DFT results

Within r²SCAN+rVV10, the band of the bend of SiH bonded to three Si (2 modes per cell) at the reacting site after the step Si2H6(g) → Si2H5* + H* (at two neighbouring top atoms (bare Si and bare Si)) on Si(111) slab with H atoms on the remaining surface sites (lateral cell size 1.2 nm²) (remark: not checked against measurements; the product may have lower forms) is found to have an infrared intensity I_⊥ (per cell, field perpendicular to the surface plane) of 0.3 km/mol.
Within r²SCAN+rVV10 on rescaled r²SCAN geometries, the V_Ta–C complex in TaN (#189) (energetically preferred inequivalent Ta site, 1-fold N coordination of C, host N moved off the lattice sites) (remark: not checked against measurements; the lowest interstitial has a host atom off its site, which may take a high barrier to reach; in the undisturbed crystal it would dissolve less, bind to vacancies much more strongly and perhaps move faster; includes the vacancy's move to another kind of site; a site further from the vacancy may bind it more) is found to have a binding energy of interstitial carbon to the vacancy excluding ZPE (positive for attraction) of -0.69 eV and a C–vacancy binding energy (relative to interstitial C, positive for attraction, with r2SCAN ZPE correction) of -0.68 eV.
Within DD-r²SCAN, Al on Ge's site in α-quartz GeO2 (P3121) (net spin 1 μB at charge 0 and 0 μB at charge -1) (remark: the carrier changes its orbital on the way; such barriers missed their lab check, and real ones can be far lower) is found to have a classical barrier to electron trapping by the defect in charge state 0, from configuration-coordinate curves of 1.69 eV, an electron capture barrier from Marcus theory (initial charge state 0) of 2.23 eV and a Marcus barrier for hole capture in charge state -1 of 0.29 eV.
Within PBEsol on HSE06 geometries, substitutional Ca on the Y site neighboring H in an interstitial position in cubic Y2O3 (charge -1, spin 1/2, on the Y site with 6 O at a mean 2.28 Å, about C1 symmetry, nucleus: H with 1 O at 2.09 Å and 4 Y at 2.32 to 2.58 Å, part of the defect and with the most spin) (remark: this charge is never the stable one) is found to have an A_iso(¹H) of 867 MHz, a ¹H anisotropic hyperfine constant b (A∥ = a + 2b) of -1.21 MHz and a site spin magnetisation (Voronoi-cell integration) of 0.501 electrons.